| Compound | Symmetry | System | Theory | Remark | Result |
|---|---|---|---|---|---|
| fluorinated wurtzite ZnO(0001), with 5.6 bridging F per nm² | - | etch step *ZnF2 + *O + HF(g) + HF(g) → *ZnF2-F + *O-H + HF(g), where F is shared with Zn and Zn (HF splitting its H-F bond over ZnF2 and O, with a second HF as the proton's relay), 1.08 nm² cell | RPBE//r²SCAN+rVV10 | not checked against measurements; a barrierless path may exist; a higher saddle may lie on the way; other bonds change too; the polar slab has an unscreened field; the product isn't quite the equation's; the saddle covers only a later part of the step; the saddle covers only part of the step | ΔE‡_rev (adsorbed products → TS) 0.21 eV |
| wurtzite GaN | P63mc, #186 | substitutional As impurity at the N site neighboring a substitutional Be impurity at the Ga site, charge 0, Cs symmetry, local vibrational mode: the highest of 2, in a phonon gap | r²SCAN | its lab check passed, but had no case like this | vibrational frequency in the harmonic approximation 427 cm⁻¹ |
| reaction Cu(P(CH3)3)Cp(g) + 1/2 HCHO(g) → Cu(s) + CpH(g) + P(CH3)3(g) + 1/2 CO(g) | - | - | CCSD(T) with measured sublimation enthalpies | - | reaction enthalpy ΔH at T = 298 K 0.25 eV |
| Co | P63/mmc, #194 | pulled along [0001] under a steady isostatic pressure of 8 GPa, otherwise free to deform, stress and strain zeroed after pressurization | GGA-PBEsol | past the first instability in PBEsol | length of the most stretched Co–Co bond at 12.5% tensile strain 2.603 angstrom; length of the most stretched Co–Co bond at 15% tensile strain 2.643 angstrom; length of the most stretched Co–Co bond at 17.5% tensile strain 2.683 angstrom; length of the most stretched Co–Co bond at 20% tensile strain 2.724 angstrom; length of the most stretched Co–Co bond at 22.5% tensile strain 2.765 angstrom; length of the most stretched Co–Co bond at 25% tensile strain 2.806 angstrom |